DFT results

HfSn₂S₄Se₂ (C2/m, no. 12), isolated sheet, layer count 3 by HSE06+D3(BJ) -> effective mass of electrons 0.60 m_0
SrCuBiS₃ (P2₁/m, no. 11) by PBEsol+D3(BJ) (remark: doubtful) -> effective mass of electrons 0.47 m_0
ordered AgAlS₀.₅Se₁.₅ (C2, no. 5) by PBEsol -> effective mass of electrons 0.15 m_0
ordered In₀.₂₅Al₀.₂₅Ga₀.₅P₀.₅Sb₀.₅ (P1, no. 1) by r2SCAN (remark: doubtful) -> effective mass of electrons 0.18 m_0
Cs₄BeAsP (R3m, no. 160) by vdW-DF3-opt1 -> effective mass of electrons 0.31 m_0
ZnPS₃ (P1̄, no. 2), isolated sheet, layer count 2 by r²SCAN+D3(BJ) -> effective mass of electrons 0.62 m_0
CuCdGaS₃ (Cm, no. 8) by PBEsol (remark: doubtful: the gap is so narrow that the bands may be inverted) -> effective mass of electrons 0.08 m_0
In₄Ga₂ScAlO₁₂ (P1, no. 1) by PBEsol (remark: doubtful: it relaxed to a cell whose proportions differ from the given one's by over 8%) -> effective mass of electrons 0.24 m_0
Y₃ScIn₂N₆ (Pmmm, no. 47) by r2SCAN -> effective mass of electrons 0.21 m_0
MgLi₂SiS₄ (I4̄2m, no. 121) by optB88-vdW -> effective mass of electrons 0.32 m_0
InSe (Cmcm, no. 63) by r²SCAN+D3(BJ) -> effective mass of electrons 0.12 m_0; vs measured: InSe (phase not stated): electron mass 0.143 m_e
Ga₂Se₅ (C2/m, no. 12) by r²SCAN+D4 -> effective mass of electrons 0.25 m_0
ordered NaTaSe₀.₅S₁.₅ (P3m1, no. 156) by r2SCAN -> effective mass of electrons 0.50 m_0
Bi4MoWO12 (Cm) by LDA (remark: doubtful) -> effective mass of electrons 4.03 m_0
Ca3SiO4Br2 (P-1) by r²SCAN+rVV10 -> effective mass of electrons 0.39 m_0
Lu2O2Se (P63/mmc) by vdW-DF-cx (remark: doubtful) -> effective mass of electrons 0.61 m_0